PBE run on Cd5Ga3 (Pmmm), at the lattice parameters of In5Ga3 finished: density of electronic states g(E) within roughly 0.2 eV on either side of the Fermi level = 0.417 states/eV per atom
r2SCAN run on In3Sr (P63/mmc) finished: theoretical VBM–CBM gap = 0.00 eV
MACE-MPA-0 (machine-learned potential) run on LiZnC12 (P6/mmm), biaxial ε_∥ = +1.6%, (11-20) plane (remark: doubtful: it relaxed to a cell whose proportions differ from the given one's by over 8%) finished: strain energy per atom = 6.423 meV per atom, average in-plane stress (σ_xx + σ_yy)/2 (tensile > 0) = 5.279 GPa
PBE run on 2H-copper(I) aluminate finished: c33 = 527.0 GPa, c44 = 39.59 GPa, Poisson's ratio ν_H in the Hill approximation = 0.295, isotropic aggregate V_P = 7.434 km s⁻¹, aggregate shear-wave velocity V_S = 4.012 km s⁻¹, Debye temperature from elastic constants = 613.8 K
LAK run on Si3Ge2Sn (P3m1), biaxial ε_∥ = -2.4%, (10-10) plane finished: density of electronic states g(E) within roughly 0.2 eV on either side of the Fermi level = 0.049 states/eV per atom
rVV10 run on GaAlPSb (R3m) finished: theoretical density = 4.024 g cm⁻³, ⟨d_NN⟩ = 2.475 Å, length of lattice vector a = 4.173 Å, unit cell dimension c = 20.47 Å, average nearest-neighbor distance at the 4-coordinate P site = 2.483 Å
PW91 run on CdZn5S5Te (P3m1) (remark: doubtful: it includes the strain energy of another functional's geometry) finished: E_f = -0.69 eV per atom
PBEsol run on BiFeS3 (R3m), P = 8 GPa finished: volume strain ε_V = -14.54 %
mBJ run on TaO2F (P42/mmc), at 6 GPa (remark: doubtful) finished: directionally averaged hole effective mass (harmonic mean) = 2.442 m₀
rigid-ion Morse (force field) run on Ba3GeO5 (I4/mcm), biaxial ε_∥ = +1%, (001) plane finished: strain energy per atom = 0.914 meV per atom, average in-plane stress (σ_xx + σ_yy)/2 (tensile > 0) = 0.820 GPa
PBE run on NbCo2Ni (Pmm2) (remark: doubtful) finished: largest atomic spin magnetic moment = 1.482 μB
PBE+D3 run on CdZnGa4O8 (C2/m) (remark: doubtful: it includes the strain energy of another functional's geometry) finished: E_f = -1.66 eV per atom
PBE run on Hg6ZnSeTe6 (R3m), biaxial ε_∥ = +1%, (0001) plane finished: (0001) out-of-plane strain = -0.734 %
CHGNet 0.3.0 (machine-learned potential) run on PZT 50/50 (P4mm), -3.6% biaxial strain parallel to (100), zero out-of-plane strain finished: strain energy per atom = 23.44 meV per atom, average in-plane stress (σ_xx + σ_yy)/2 (tensile > 0) = -7.607 GPa
PBEsol run on SrMn2P2 (P-3m1) finished: V/N = 17.4 Å³/atom
PET-OMat-S (machine-learned potential) run on Cr3MnGaIn (P4mm) finished: frequency of the lowest Γ-point optical mode (negative values denote imaginary frequencies) = 98.48 cm^-1
PBEsol run on Co3PdFe2 (P3m1) finished: E_f = 0.11 eV per atom
r2SCAN run on RuCo3NiSi10 (Cm) finished: smallest first-neighbour distance of silicon = 2.278 Å, longest center-to-vertex distance in the Si coordination polyhedron = 2.932 Å
PBEsol run on Sr3Ir2O7 (I4/mmm) finished: density of electronic states g(E) within roughly 0.4 eV on either side of the Fermi level = 0.541 states/eV per atom
MACE-MPA-0 (machine-learned potential) run on W3Ag (P2/m), P = 2.5 GPa finished: V/N = 15.9 Å³/atom
AM05 run on manganese(II) selenide (F-43m), NM calculation (remark: doubtful: it includes the strain energy of another functional's geometry) finished: energy relative to the FM-initialized state = 803.7 meV per Mn atom
PBEsol run on SnGe3Si2N8 (Pm), -0.5% strain applied along the [100] axis (remark: doubtful) finished: directionally averaged hole effective mass (harmonic mean) = 1.591 m₀
PBEsol run on GdYGe2 (Amm2), +0.5% biaxial strain in the (100) plane finished: theoretical VBM–CBM gap = 0.00 eV
PBE+D3(BJ) run on AgSbPCl (Amm2), P = 3 GPa finished: density of electronic states g(E) within roughly 0.2 eV on either side of the Fermi level = 0.189 states/eV per atom
PBEsol run on MgZnBiI (P3m1) finished: theoretical density = 4.981 g cm⁻³, ⟨d_NN⟩ = 2.744 Å, length of lattice vector a = 4.805 Å, unit cell dimension c = 7.095 Å, average nearest-neighbor distance at the 4-coordinate Bi site = 2.732 Å
PET-MAD-S 1.6 (machine-learned potential) run on LiInO2 (I41/amd), +3.6% biaxial strain in the (001) plane, other dimensions held finished: strain energy per atom = 26.57 meV per atom, average in-plane stress (σ_xx + σ_yy)/2 (tensile > 0) = 9.739 GPa
r2SCAN run on Fe2Tl2F7 (Imma) finished: net magnetization = 0.05 Bohr magnetons per atom
PBE+D3(BJ) run on CaCdSn (P-62m) finished: density of electronic states g(E) within roughly 0.2 eV on either side of the Fermi level = 0.143 states/eV per atom
r2SCAN run on MgSr2TeO6 (P4/mmm) finished: V/N = 12.9 Å³/atom
PET-OMAD-S (machine-learned potential) run on ZrTi4Nb3N8 (R3m) finished: Hill-averaged shear modulus G_H = 142.1 GPa, Young's modulus (Voigt–Reuss–Hill average) = 362.1 GPa, c11 = 439.3 GPa, c12 = 148.1 GPa, c13 = 206.2 GPa, c33 = 408.1 GPa
r2SCAN run on CaHf2O5 (Cmcm), biaxial ε_∥ = +0.75%, (001) plane (remark: doubtful) finished: directionally averaged hole effective mass (harmonic mean) = 1.538 m₀
MACE-MPA-0 (machine-learned potential) run on HfSn3Se8 (Cmmm) finished: bulk modulus = 40 GPa